DFT results

| Crystal | System | Theory | Remark | Result |
|---|---|---|---|---|
| β-Si3N4(0001) with 6.0 NH2 and 6.0 NH per nm² | reaction Al-N-H* + TiCl4 → Al-N-TiCl3* + HCl (next cycle's ligand exchange; following N-H* + AlMe3 → N-AlMe2* + CH4 and then N-AlMe2* + NH3 → N-AlMe(NH2)* + CH4 and then N-AlMe(NH2)* + NH3 → N-Al(NH2)2* + CH4; the grafted Al is bonded to one N and two NH2 of the surface), 1.50 nm² cell | rev-vdW-DF2//r2SCAN+rVV10 | not checked against measurements | reactant E_ad (negative for exothermic adsorption) -1.91 eV; ΔE from infinitely separated reactants to infinitely separated products -0.74 eV; relative energy of the adsorbed product state before desorption (separated reactants = 0) -1.09 eV; ΔE_des (gaseous product) 0.35 eV |
| clean Ge(111)-2×2 with adatoms | reaction P(SiH3)3(g) → P(SiH3)2* + SiH3* (dissociative adsorption; P(SiH3)2 goes to the Ge adatom and SiH3 to the Ge rest atom) at an adatom and the nearest rest atom (bare Ge and bare Ge), 1.66 nm² cell | rev-vdW-DF2//r2SCAN+rVV10 | not checked against measurements | pre-reaction adsorption energy, negative when bound -0.58 eV; reaction energy ΔE, separated reactants → product -1.20 eV |
| (100) crystal plane of beta-phase ZrF4, as a surface | ligand transfer F* + Al(C2H5)3 → C2H5* + AlF(C2H5)2, which hands C2H5 to a top Zr atom (originally bonded to 6 F), surface unit cell of 1.54 nm² | rev-vdW-DF2//r2SCAN+rVV10 | not checked against measurements | binding energy of the reactant on the surface before reaction (negative if bound) -0.62 eV; reaction energy with products still adsorbed, relative to the separated reactants -1.37 eV; ΔE_rxn (separated reactants → separated products, lowest-energy surface configuration found) -0.03 eV |
| amorphous SiO2 with 4.1 F per nm² | ligand transfer F* + GeCl4 → Cl* + GeFCl3, which hands Cl to a top Si atom (originally bonded to 3 O and 1 F), 1.45 nm² cell | HSE06-D3(BJ)//r2SCAN+rVV10 | not checked against measurements; one patch of a glass that a learned potential made; the surface is metastable, as it has a lower form | binding energy of the reactant on the surface before reaction (negative if bound) -0.67 eV; ΔE_r from isolated reactants to desorbed products 0.64 eV; reaction energy with products still adsorbed, relative to the separated reactants 0.49 eV; E_des(product) 0.16 eV |
| hydroxylated Al2O3(0001) of the α phase, with 15.3 bridging OH groups per nm² | reaction O-Si(OEt)3* + H2O → O-Si(OH)(OEt)2* + EtOH (co-reactant's ligand exchange; following O-H* + Si(OEt)4 → O-Si(OEt)3* + EtOH; the grafted Si is bonded to one O of the surface), 1.37 nm² surface cell | RPBE//r2SCAN+rVV10 | not checked against measurements | reactant E_ad (negative for exothermic adsorption) -0.16 eV; ΔE from infinitely separated reactants to infinitely separated products -0.37 eV; relative energy of the adsorbed product state before desorption (separated reactants = 0) -0.08 eV; ΔE_des (gaseous product) -0.29 eV |
| Si0.5Ge0.5(100)(2×1) with two H per dimer (one on each atom) | etch step (*Ge)(*Si)(*SiH)GeH + H2O2(g) → (*Si)(*SiH)GeH(OH) + *Ge(OH) (H2O2 breaking the Ge-Ge back bond), bond cleavage at the Ge initially bound to H (1.54 Å), Si (2.40 Å), Si (2.46 Å) and Ge (2.44 Å), the broken bond being 2.44 Å long, 1.22 nm² cell | HSE06-D3(BJ)//r2SCAN+rVV10 | not checked against measurements; one random arrangement of the alloy | initial-state adsorption energy E_ad (negative for binding) -0.28 eV; ΔE (separated reactants → product) -2.60 eV |
| AlN (000-1) surface, 2×2, Al adatoms, otherwise adsorbate-free | reaction B(C2H5)3(g) → B(C2H5)2* + C2H5* (dissociative adsorption; B(C2H5)2 goes to the N rest atom and C2H5 to the Al adatom) at an adatom and the nearest rest atom (bare Al and bare N), surface cell area 1.00 nm² | ωB97M-V//r2SCAN+rVV10 | not checked against measurements | pre-reaction adsorption energy, negative when bound -1.82 eV; reaction energy ΔE, separated reactants → product -3.45 eV |
| F-terminated Si(110) (one F per surface Si atom) | etch step F2(g) → F (on the site's own Si and its neighbour Si) + F (on the site's own Si), with the surface's Si-Si parted (the first reaction of F2 near the Si-Si back bond of (*Si)(*SiF)SiF2; once the site has reacted with 1 F2), 1.25 nm² supercell | HSE06-D3(BJ)//r2SCAN+rVV10 with a ωB97M-V cluster correction | not checked against measurements | initial-state adsorption energy E_ad (negative for binding) -0.10 eV; ΔE (separated reactants → product) -7.34 eV |
| clean palladium (111) surface | reaction N2H4 → NHNH2* + H* (dissociative adsorption), surface cell area 1.05 nm² | rev-vdW-DF2//r2SCAN+rVV10 | not checked against measurements; its electronic state is in doubt | pre-reaction adsorption energy, negative when bound -1.18 eV; reaction energy ΔE, separated reactants → product -1.19 eV |
| pristine monoclinic HfO2(-111) | ligand transfer O* + WOF4 → O-WOF3* + F*, which hands F to a top Hf atom (originally bonded to 6 O), surface unit cell of 1.31 nm² | rev-vdW-DF2//r2SCAN+rVV10 | not checked against measurements | binding energy of the reactant on the surface before reaction (negative if bound) -2.80 eV; ΔE_rxn (separated reactants → product) -2.49 eV |
| GaAs(110), outermost Ga atoms each bonded to one OH, outermost As atoms each bonded to one H | reaction O-H* + TiCl4 → O-TiCl3* + HCl (first ligand exchange), surface cell area 1.35 nm² | r2SCAN+rVV10 | not checked against measurements | pre-reaction adsorption energy, negative when bound -1.16 eV; reaction energy after desorption of the gaseous product, relative to the separated reactants -0.64 eV; reaction energy from separated reactants to separated products, best site found -0.75 eV; energy change from separated reactants to products still adsorbed on the surface -0.96 eV; energy required to desorb the gaseous product 0.32 eV |
| fluorinated m-ZrO2(-111) with 18.0 F/nm² | ligand transfer F* + BBr3 → Br* + BFBr2, which hands Br to a top Zr atom (originally bonded to 5 F and 3 O), surface unit cell of 1.33 nm² | r2SCAN+rVV10 | not checked against measurements; the starting site has a lower form; the surface is metastable, as it has a lower form | binding energy of the reactant on the surface before reaction (negative if bound) -0.48 eV; ΔE_r from isolated reactants to desorbed products -0.27 eV; reaction energy with products still adsorbed, relative to the separated reactants -0.16 eV |
| LaF3(0001) | ligand transfer F* + AlCl(CH3)2 → CH3* + AlFCl(CH3), which hands CH3 to a top La atom (originally bonded to 9 F; already with 2 CH3 in place of as many F), 1.33 nm² cell | rev-vdW-DF2//r2SCAN+rVV10 | not checked against measurements | binding energy of the reactant on the surface before reaction (negative if bound) -1.57 eV; reaction energy with products still adsorbed, relative to the separated reactants -0.73 eV |
| clean (110)-oriented AlSb surface | reaction SiH4(g) → SiH3* + H* (dissociative adsorption; SiH3 goes to the Sb atom and H to the Al atom) at two bonded surface atoms (bare Al and bare Sb), surface cell area 1.61 nm² | HSE06-D3(BJ)//r2SCAN+rVV10 | not checked against measurements | pre-reaction adsorption energy, negative when bound -0.52 eV; reaction energy ΔE, separated reactants → product -0.78 eV |
| hydroxylated β-Ga2O3(010) surface (5.8 terminal OH nm⁻², 5.8 bridging OH nm⁻²) | reaction OH* + AcOH → OAc* + H2O (surface group's replacement), surface cell area 1.37 nm² | rev-vdW-DF2//r2SCAN+rVV10 | not checked against measurements | pre-reaction adsorption energy, negative when bound -1.13 eV; reaction energy after desorption of the gaseous product, relative to the separated reactants -0.53 eV; energy change from separated reactants to products still adsorbed on the surface -1.13 eV; energy required to desorb the gaseous product 0.60 eV |
| SnO2 (rutile, P4₂/mnm, clean (110) surface) | ligand transfer O* + COF2 → O-COF* + F*, which hands F to a top Sn atom (originally bonded to 5 O), surface unit cell of 1.29 nm² | RPBE//r2SCAN+rVV10 | not checked against measurements; sensitive to the slab's thickness | binding energy of the reactant on the surface before reaction (negative if bound) -0.43 eV; ΔE_rxn (separated reactants → product) -1.37 eV |